{"formula": "cubic Mg₄ZnCd₃Ga₄", "sg": "P-43m", "xc": "r2SCAN", "ΔEf [eV per atom]": 0.0}
{"formula": "SrSF6", "sg": "C2", "xc": "PBEsol", "ΔEf [eV per atom]": -2.4}
{"formula": "cubic CsRbNaAlH₆", "sg": "F-43m", "case": "+1% biaxial strain in the (001) plane, other dimensions held", "xc": "PBEsol", "calculated Eg^dir [eV]": 2.497}
{"formula": "trigonal MgSnTe₂", "sg": "P3m1", "xc": "SCAN", "V/N [Å³ per atom]": 34}
{"formula": "TiTa2Nb3", "sg": "P4/mmm", "case": "+3% uniaxial strain along [110]", "xc": "HISS", "remark": "doubtful: it relaxed to a cell whose proportions differ from the given one's by over 8%", "V/N [Å³ per atom]": 18}
{"formula": "trigonal Cd₃Mg₃S₂Se₄", "sg": "P3m1", "xc": "r2SCAN", "hole conductivity effective mass (directional harmonic mean) [m₀]": 0.522}
{"formula": "orthorhombic Pt₂CuGa", "sg": "Pmmm", "xc": "TM", "V/N [Å³ per atom]": 14}
{"formula": "tetragonal CaHfZrIr₂", "sg": "I-4m2", "xc": "HSE12s", "DOS near EF (about ±0.4 eV) [states/eV per atom]": 0.539, "formation energy referenced to the I4/mmm phases of CaHf₂Ir₂ and CaZr₂Ir₂ [meV per atom]": 0.571}